Simulation summary

amorphous SiO2 with 4.1 OH per nm², reaction O-H* + Ru(EtCp)2 → O-Ru(EtCp)* + EtCpH (Ru(EtCp)2 = bis(ethylcyclopentadienyl)ruthenium) at a full inhibitor layer of bis(dimethylamino)dimethylsilane (bound by SiMe2(NMe2)2 + H* → SiC4H12N* + C2H7N; 2.1 per nm²), less one molecule per cell,, 1.45 nm² cell by r2SCAN+rVV10 (remark: one patch of a glass that a learned potential made; the reference layer relaxed to a lower form; the slab has a lower form) -> reacting H-C distance at the transition state 1.15 Å, reacting Ru-O distance at the transition state 2.79 Å, reacting O-H distance at the transition state 1.75 Å, shortest reacting Ru–C bond distance in the transition-state structure, of 5 2.17 Å, rTS(Ru–C), longest of 5 reacting contacts 2.40 Å
amorphous HfO2 with 6.7 OH per nm², reaction O-H* + Ru(tmm)(CO)3 → O-Ru(CO)3(tmm·H)* (Ru(tmm)(CO)3 = tricarbonyl(trimethylenemethane)ruthenium) at a full inhibitor layer of bis(dimethylamino)dimethylsilane (bound by SiMe2(NMe2)2 + H* → SiC4H12N* + C2H7N; 1.7 per nm²), 1.19 nm² cell by r2SCAN+rVV10 (remark: one patch of a glass that a learned potential made) -> reacting H-C distance at the transition state 1.30 Å, reacting Ru-O distance at the transition state 2.11 Å, reacting O-H distance at the transition state 1.29 Å, reacting Ru-C distance at the transition state 3.21 Å
amorphous Si₃N₄ with 4.3 NH₂ and 4.3 NH per 100 Å² of surface, reaction N-H* + Ru(EtCp)2 → N-Ru(EtCp)* + EtCpH (Ru(EtCp)2 = bis(ethylcyclopentadienyl)ruthenium) at a full inhibitor layer of butanoic acid (bound by nPrCOOH + NH2* → C4H7O2* + NH3; 4.3 per nm²), less one molecule per cell,, 1.16 nm² supercell by r2SCAN+rVV10 (remark: an unconfirmed saddle; one patch of a glass that a learned potential made; the slab has a lower form) -> reacting H-C distance at the transition state 1.37 Å, reacting Ru-N distance at the transition state 2.17 Å, reacting N-H distance at the transition state 1.43 Å, shortest reacting Ru–C bond distance in the transition-state structure, of 5 2.50 Å, rTS(Ru–C), longest of 5 reacting contacts 3.85 Å
amorphous Al2O3 with 7.2 OH per nm², reaction O-H* + MoCp2H2 → O-MoH2(C5H5)* + CpH (MoCp2H2 = bis(cyclopentadienyl)dihydridomolybdenum) at a full inhibitor layer of bis(dimethylamino)dimethylsilane (bound by SiMe2(NMe2)2 + H* → SiC4H12N* + C2H7N; 1.8 per nm²), less one molecule per cell,, 1.11 nm² cell by r2SCAN+rVV10 (remark: one patch of a glass that a learned potential made; the slab has a lower form) -> reacting H-C distance at the transition state 1.36 Å, reacting Mo-O distance at the transition state 2.08 Å, reacting O-H distance at the transition state 1.26 Å, shortest reacting Mo–C bond distance in the transition-state structure, of 5 2.19 Å, rTS(Mo–C), longest of 5 reacting contacts 3.15 Å